{"formula": "pyrochroite Mn(OH)2", "sg": "P-3m1", "xc": "r2SCAN+U+rVV10", "stiffness coefficient c11 [GPa]": 135, "stiffness coefficient c12 [GPa]": 57.9, "stiffness coefficient c13 [GPa]": 25.7, "stiffness coefficient c33 [GPa]": 70.7, "stiffness coefficient c44 [GPa]": 27.2, "stiffness coefficient c14 [GPa]": -3.7}
{"formula": "Ce2Ti2SiO9", "sg": "C2/m", "xc": "HSE06 hybrid DFT", "calculated direct band gap [eV]": 2.06}
{"formula": "ZrTiAs", "sg": "I4/mmm", "xc": "r2SCAN meta-GGA", "optical absorption per unit volume of a small spherical particle in water between 400 and 700 nm [μm²/μm³]": 16, "optical absorption per unit volume of a small spherical particle in water between 700 and 1350 nm [μm²/μm³]": 5.3}
{"formula": "SrIr2Zn2B", "sg": "P4/mmm", "xc": "r2SCAN meta-GGA", "main component V_zz of the EFG tensor at Sr [×10²¹ V/m²]": -4.68, "Sr quadrupolar asymmetry parameter η_Q": 0.00, "absolute value of the nuclear quadrupole coupling constant of strontium [MHz]": 34.5, "frequency of the uppermost Sr NQR line [MHz]": 5.75, "main component V_zz of the EFG tensor at Zn [×10²¹ V/m²]": -5.87, "Zn quadrupolar asymmetry parameter η_Q": 0.00}
{"formula": "AgRh(SO4)2", "sg": "C2/m", "xc": "r2SCAN meta-GGA", "average QTAIM atomic volume of Ag [Å³]": 19.3, "average QTAIM atomic volume of Rh [Å³]": 11.7, "average QTAIM atomic volume of S [Å³]": 3.7, "average QTAIM atomic volume of O [Å³]": 13.7}
{"formula": "CaLa2Ag9", "sg": "R-3m", "xc": "r2SCAN meta-GGA", "reflectivity (450 nm) [%]": 60, "reflectivity (550 nm) [%]": 70, "reflectivity (633 nm) [%]": 72, "reflectivity (650 nm) [%]": 73}
{"formula": "LiYbSb", "sg": "Pnma", "xc": "r2SCAN meta-GGA", "mean atomic volume [Å³ per atom]": 23.7}
{"formula": "La6TeO12", "sg": "R-3", "xc": "r2SCAN meta-GGA", "effective mass of holes in the a–b plane [m_0]": 4.5, "hole mass parallel to the c-axis [m_0]": 11}
{"formula": "YNbCo2Sb2", "sg": "Pmn21", "xc": "r2SCAN meta-GGA", "mean atomic volume [Å³ per atom]": 19.1}
{"formula": "Y4NiB14", "sg": "P4/mnc", "xc": "r2SCAN meta-GGA", "Im ε_inter at ħω = 0.5 eV": 83, "Im ε_inter at ħω = 0.75 eV": 38, "Im ε_inter at ħω = 1 eV": 21, "Im ε_inter at ħω = 1.25 eV": 18, "Im ε_inter at ħω = 1.5 eV": 16, "Im ε_inter at ħω = 2 eV": 12}
{"formula": "Sc4RhIr3", "sg": "I4/mmm", "xc": "r2SCAN meta-GGA", "reflectivity (450 nm) [%]": 30, "reflectivity (550 nm) [%]": 53, "reflectivity (633 nm) [%]": 65, "reflectivity (650 nm) [%]": 66}
{"formula": "Mg5Pt10Si16", "sg": "F-43m", "xc": "r2SCAN meta-GGA", "number of 5d electrons per platinum atom in filled states": 9.0, "platinum 5d band centre (filled states only, Fermi level at zero) [eV]": -5.13, "number of 3p electrons per silicon atom in filled states": 2.9, "silicon 3p band centre (filled states only, Fermi level at zero) [eV]": -5.40}